DFT results

Calculations on Ba2ZnF6 in P-3m1 with DFT (PBEsol) yield a lowest q = 0 optical phonon frequency ν_opt (minus sign if imaginary) of -66.31 cm⁻¹, an average high-frequency dielectric constant of 2.773, a directionally averaged long-wavelength refractive index of 1.665 and an optical birefringence (extraordinary minus ordinary) of -0.001.

With hybrid DFT (HSE06), we obtain for Zn2ScIn3O8 in R-3m a lowest q = 0 optical phonon frequency ν_opt (minus sign if imaginary) of 81.22 cm⁻¹.